First-principles data

Crystal & Symmetry & Method & Remark & Mixing enthalpy with respect to P4/nmm TaPO₅ and P4/nmm TaAsO₅ [meV/atom] \\
\hline
Ta₂AsPO₁₀ & #115 & WC & doubtful: it includes the strain energy of another functional's geometry & 13.93 \\